3C-SiC in F-43m, barium on the carbon site, best-case growth conditions for incorporation, μ_Ba = -0.74 eV and μ_C = -0.28 eV with the elemental standard states as zero
functional: r²SCAN with HSE06 band edges
remark: not converged with the cell's size; not checked against measurements
formation energy at the VBM for charge state +2: 9.05 eV
formation energy at the VBM for charge state +1: 10.76 eV
formation energy (EF = Eg/2): 11.28 eV

HfO2 in Pca21, interstitial P, in the growth that favours it most, with chemical potentials relative to the elements of 0 eV for P
functional: r²SCAN with HSE06 band edges
remark: a lower state may be missing; an unsure finite-size correction; not checked against measurements
formation energy at the VBM for charge state +5: -8.81 eV

orthorhombic ZrHfO4 in Cmmm, zinc interstitial, under the most favourable growth conditions for the dopant, Δμ_Zn = 0 eV relative to the elemental phase
functional: r²SCAN with HSE06 band edges
remark: a lower state may be missing; not checked against measurements
formation energy at the VBM for charge state +2: -4.68 eV
formation energy (EF = Eg/2): 0.62 eV

ZnInGaO4 in R3m, As on O's site, on the 3a site with 1 Ga + 3 Zn neighbours at a mean 1.98 Å, in the growth that favours it most, with chemical potentials relative to the elements of 0 eV for As and -2.57 eV for O
functional: r²SCAN with HSE06 band edges
remark: not checked against measurements
formation energy at the VBM for charge state +2: -0.44 eV
formation energy at the VBM for charge state 0: 3.46 eV
formation energy at the VBM for charge state -1: 6.09 eV

anatase TiO2 in I41/amd, Ni on Ti's site, in the growth that favours it most, with chemical potentials relative to the elements of -1.38 eV for Ni and -7.8 eV for Ti
functional: r²SCAN with HSE06 band edges
remark: not checked against measurements
formation energy at the VBM for charge state +3: -0.28 eV
formation energy at the VBM for charge state +2: 0.27 eV
formation energy at the VBM for charge state +1: 2.14 eV
formation energy at the VBM for charge state 0: 2.12 eV
formation energy at the VBM for charge state -1: 3.73 eV
formation energy at the VBM for charge state -2: 5.66 eV